CuSiP₂ (space group P4̄m2); GGA-PBEsol; bulk modulus 105 GPa
ordered TiPdZnIn₀.₅Al₀.₅ (space group P4̄m2); GGA-PBEsol; bulk modulus 139 GPa
Cd3Pt4Ag (space group I4/mmm); GGA-PBEsol; bulk modulus 175 GPa
Rb2Mg2PAs (space group P4mm); PET-OMAD-S (machine-learned potential); bulk modulus 26 GPa